## SbVSe4 in P-6m2, +3% isotropic strain within the (11-20) plane
PBE+D3(BJ) results
strain perpendicular to the (11-20) plane: -1.241 %

## Sn2GeTe3 in P-3m1, +1% biaxial strain in the (11-20) plane
DFT-PBEsol results
strain perpendicular to the (11-20) plane: -0.705 %